Computed values

Crystal & Case & Functional & Remark & E$_{vac}$(with adsorbate) − E$_{vac}$(without adsorbate) [eV] \\
\hline
bare anatase TiO2(101) & intact adsorbed H2S, coverage 0.86 per nm² & r2SCAN on r2SCAN+rVV10 geometries & - & -0.22 \\
α-cristobalite SiO2(101) with 2.4 OSiMe3 and 2.4 OH per nm² & intact adsorbed BH3, coverage 0.61 per nm² & r2SCAN on r2SCAN+rVV10 geometries & one of several forms of this termination; at best metastable, as a reacted form is lower & 0.26 \\
β-Si3N4(0001) with 6.0 Si-H and 6.0 NH per nm² & reacted O3 (split into OH (with H from the slab, on Si), O (on Si) and O (on N)), coverage 0.67 per nm² & r2SCAN on r2SCAN+rVV10 geometries & other products may be lower & 0.66 \\
fluorinated monoclinic HfO2(-111), with 18.3 F per nm² & intact adsorbed SiF4, coverage 0.76 per nm² & r2SCAN on r2SCAN+rVV10 geometries & the surface is metastable, as it has a lower form & -0.22 \\